- orthorhombic BaRhSi3 in Fmm2: r²SCAN unit-cell parameter a 6.152 angstrom, lattice parameter b 6.168 angstrom, c 10.22 angstrom, density 5.559 g/cm³, mean nearest-neighbor separation 2.623 angstrom, average bond length from Si to its 4 closest atoms 2.551 angstrom
- tetragonal CeSnO4 in P4/mmm: WC calculated E_g (direct) 1.125 eV
- rhombohedral Sr6Ca2N4Se in R3m, under biaxial strain of -0.8% in the (0001) plane: r²SCAN strain energy E_s 0.850 meV per atom, mean in-plane stress (negative in compression) -0.645 GPa
- trigonal MgCd2Zn5O8 in P3m1: mBJ hole effective mass (harmonic mean over directions) 1.347 m₀
- monoclinic In2GaAlP4 in Pm, -3% [010] uniaxial strain: r²SCAN calculated band gap 1.20 eV [observed: unstrained Al0.25Ga0.25In0.5P (alloy, F-43m): band gap 2.25 eV (disordered alloy, at direct-indirect crossover composition)]
- tetragonal YZr2Al in P4/mmm: SevenNet-l3i5 (machine-learned potential) B_0 72 GPa
- orthorhombic Cd2ZnS2Te in Imm2: GGA-PBEsol θ_D from the mean sound velocity 219.3 K
- rhombohedral InGa2AlP4 in R3m: MS2 (remark: doubtful: it includes the strain energy of another functional's geometry) formation energy from the elements -0.43 eV per atom
- orthorhombic Cs2PdO2 in Cmc21: r²SCAN m_e* 1.26 m₀
- tetragonal Ba2InO3F in P4/nmm, under biaxial strain of +2% in the (001) plane: GGA-PBEsol atomic volume 17.4 A^3/atom
- tetragonal BaMgW2O8 in I-4m2: PET-OMAD-S (machine-learned potential) atomic volume 16.2 A^3/atom
- monoclinic Cs2WO2S2 in C2/c: HSE calculated band gap 3.68 eV
- monoclinic Ag4AuSn in C2: r²SCAN atomic volume 18.3 A^3/atom
- cubic MgPtCuGa in F-43m: SG4 atomic volume 14.3 A^3/atom
- hexagonal Zr3Pb in P63/mmc, fixed Zr3Ga cell: HSE mean density of states in a window of roughly ±0.2 eV centred on E_F 0.673 states/eV per atom
- rhombohedral BSe in R-3m, under biaxial strain of +1% in the (0001) plane: rev-vdW-DF2 strain energy E_s 2.627 meV per atom, mean in-plane stress (negative in compression) 2.581 GPa